DFT results

Task: estimate the TASK result for Zn replacing Si near the interface of an amorphous SiO2 layer on amorphous InGaZnO4 (at a depth of 2.3 Å in amorphous SiO2 from interface 1, 4-fold coordinated by O) (remark: one site in one model; includes a wider rearrangement of the stack; involves a charge at which the stack's own anions bond to each other; not converged with the cell's size; the same calculation in HSE06 missed its lab check).
Answer: E(+2/+1) − E_V, with E_V of amorphous InGaZnO4 0.28 eV, E(+1/0) − E_V, with E_V of amorphous InGaZnO4 0.64 eV and E(0/-1) − E_V, with E_V of amorphous InGaZnO4 1.34 eV

Task: estimate the TASK result for oxygen interstitial near the heterointerface of an amorphous Al2O3 film on amorphous InGaZnO4 (on the a-Al2O3 side, 5.0 Å from interface 2, bonds: 1 O at charge +2, 3 Al at charge -2) (remark: one site in one model; its depth differs with its charge; the same calculation in HSE06 missed its lab check).
Answer: E(0/-2) − E_V, with E_V of amorphous InGaZnO4 1.01 eV